| Compound | Symmetry | Case | Theory | Remark | Phonon-limited basal-plane resistivity at 300 K [uOhm cm] | Phonon-limited resistivity along the c axis at 300 K [uOhm cm] | Electron-phonon coupling constant λ | Electronic mean free path ℓ at 300 K [nm] |
|---|---|---|---|---|---|---|---|---|
| trigonal Ti₅NbC₆ | #164 | - | r2SCAN | - | 25.69 | 23.57 | 0.462 | 7.318 |
| hexagonal ZnAgHf | #187 | - | r2SCAN | - | 53.82 | 15.75 | 0.615 | 4.255 |
| tetragonal ZnRhLaGe₂ | #119 | - | r2SCAN | - | 63.75 | 45.37 | 0.646 | 3.550 |
| LaAgCuAl3 | P-6m2 | on the lattice of LaAgCuZn3 | PBEsol | - | 14.52 | 17.62 | 0.243 | 13.41 |
| hexagonal ordered W₀.₄Mo₀.₆C | #187 | - | r2SCAN | - | 9.215 | 13.28 | 0.171 | 22.48 |
| hexagonal RhIr₂Mg₃Si₃ | #189 | - | r2SCAN | doubtful | 35.35 | 69.18 | 3.264 | 5.721 |
| tetragonal MoW₂Si | #131 | - | r2SCAN | - | 14.00 | 13.30 | 0.450 | 7.394 |
| SrMgAg2In2 | P-3m1 | - | r2SCAN | - | 12.05 | 66.32 | 0.449 | 9.938 |